Crystal	Space group	Theory	Calculated smallest direct gap [eV]
trigonal LaPbSbO₆	P312	hybrid DFT (HSE06)	3.806